Simulation summary

| Crystal | Symmetry | System | Method | Remark | Result |
|---|---|---|---|---|---|
| rhombohedral NiSe | - | - | LAK | - | density of states within about 0.4 eV of the Fermi level 0.478 states/eV per atom |
| Li$_9$Al$_4$ | P$\bar{1}$ | Zn-for-Al substitution (ZnAl) (site 2 of 2), 1 in 8 | PBE | - | density of states within about 0.4 eV of the Fermi level 0.292 states/eV per atom |
| Ru2Cl3Br3 | Amm2 | - | r2SCAN | doubtful | density of states within about 0.4 eV of the Fermi level 0.577 states/eV per atom |
| LaCu$_2$In | Fm$\bar{3}$m | - | r2SCAN+SOC | - | density of states within about 0.4 eV of the Fermi level 0.389 states/eV per atom |
| ZrCu$_5$ | F$\bar{4}$3m | Hf-for-Zr substitution (HfZr), 1 in 4 | LDA | - | density of states within about 0.4 eV of the Fermi level 0.455 states/eV per atom |
| Nb$_2$W$_3$C$_2$N$_3$ | P$\bar{6}$m2 | - | r2SCAN+rVV10 | - | density of states within about 0.4 eV of the Fermi level 0.255 states/eV per atom |
| Ge$_3$C | P3m1 | neutral antisite Ge on the C sublattice (GeC) (site 1 of 2), 32-atom cell | PBEsol | - | density of states within about 0.4 eV of the Fermi level 0.147 states/eV per atom |
| TaMoS$_2$Se$_2$ | P3m1 | neutral antisite Mo on the Ta sublattice (MoTa), under -1.5% of biaxial strain in the (0001) plane, 24-atom cell | LDA | - | density of states within about 0.4 eV of the Fermi level 0.318 states/eV per atom |
| In$_5$N$_2$As$_3$ | Cm | Hg-for-In substitution (HgIn) (site 2 of 5), 1 in 15 | r2SCAN | - | density of states within about 0.4 eV of the Fermi level 0.143 states/eV per atom |
| HfTaAlC | P$\bar{3}$m1 | N-for-C substitution (NC) (next to 6 Ta), 1 in 8 | PBE | - | density of states within about 0.4 eV of the Fermi level 0.328 states/eV per atom |
| Ru$_2$ZnSi | P4/mmm | Fe-for-Ru substitution (FeRu), 6.25% Fe | PBEsol | - | density of states within about 0.4 eV of the Fermi level 0.717 states/eV per atom; spin polarisation near the Fermi level -10.31 %; net spin moment of the cell 3.21 μB; largest spin moment on one atom 2.302 μB |
| RuMo$_2$IrSi$_8$ | Cmmm | - | r2SCAN | - | density of states within about 0.4 eV of the Fermi level 0.379 states/eV per atom |
| orthorhombic AgMn3N | C222 | Mg atom occupying a Mn lattice site (Mg_Mn) (site 2 of 2), 1 out of 18 | PBEsol | - | density of states within about 0.4 eV of the Fermi level 0.852 states/eV per atom; spin polarisation near the Fermi level -6.86 %; net spin moment of the cell 0.324 μB; largest spin moment on one atom 2.508 μB |
| ZrGa$_3$ | C2/m | - | LDA | - | density of states within about 0.4 eV of the Fermi level 0.249 states/eV per atom |
| ZrTiN2 | R-3m | neutral O interstitial, 28-atom cell | PBEsol | - | density of states within about 0.4 eV of the Fermi level 0.338 states/eV per atom |
| Hf$_2$Ti$_2$CN | Pm | vanadium-for-Hf substitution (next to 2 C and 1 N), 25% V | LDA | - | density of states within about 0.4 eV of the Fermi level 0.555 states/eV per atom |
| Ni$_2$TlS$_2$ | I4/mmm | - | PBEsol | - | density of states within about 0.4 eV of the Fermi level 0.919 states/eV per atom |
| NbSi2C3 | P3m1 | Y substituting for Nb, 25% Y | TPSS | - | density of states within about 0.4 eV of the Fermi level 0.261 states/eV per atom |
| W$_2$C | P$\bar{3}$1m | S-for-C substitution (SC) (site 2 of 2), 1 in 9 | PBEsol | - | density of states within about 0.4 eV of the Fermi level 0.580 states/eV per atom |
| fluorite-type NiSi$_2$ | - | - | PBEsol | - | density of states within about 0.4 eV of the Fermi level 0.294 states/eV per atom |
| AlB2-type YB$_2$ | - | under -1% of biaxial strain in the (0001) plane | PBE | - | density of states within about 0.4 eV of the Fermi level 0.352 states/eV per atom |
| GeSi3C3Sn | P3m1 | - | GFN1-xTB (tight binding) | - | density of states within about 0.4 eV of the Fermi level 0.086 states/eV per atom |
| Ti$_2$CoNiSi$_8$ | Cmmm | neutral antisite Si on the Ti sublattice (SiTi), 24-atom cell | PBE | - | density of states within about 0.4 eV of the Fermi level 0.424 states/eV per atom |
| RuCuAl$_4$ | R$\bar{3}$m | - | r2SCAN | - | density of states within about 0.4 eV of the Fermi level 0.378 states/eV per atom |